First-principles data

## Al3PSb2 (P3m1)
B1WC results
theoretical E_g: 0.86 eV

## TaSiP (P4/nmm)
RPA@r2SCAN results
formation energy from the elements: -0.64 eV/atom